Q: What does RPBE on r²SCAN geometries give for substitutional Pd on the Ta site in amorphous TaC (site-averaged) (remark: not checked against measurements; a learned potential made the glass; some hops end in hardly any well; sites were chosen for an easy hop of the host's atom)?
A: The barrier to hop into a neighbouring Ta vacancy is 0.80 eV.

Q: What does PBEsol on r²SCAN geometries give for Be on Ta's site in amorphous Ru37Ta37N26 (mean over sites) (remark: not checked against measurements; a learned potential made the glass; only 1 site gave a value; sites were chosen for an easy hop of the host's atom)?
A: The barrier to hop into a neighbouring Ta vacancy is 0.00 eV.

Q: What does PBEsol on r²SCAN geometries give for substitutional Be on the Ta site in amorphous TaC (site-averaged) (remark: not checked against measurements; a learned potential made the glass; some hops don't start from their lowest state; only 2 sites gave a value; sites were chosen for an easy hop of the host's atom)?
A: The barrier to hop into a neighbouring Ta vacancy is 0.26 eV.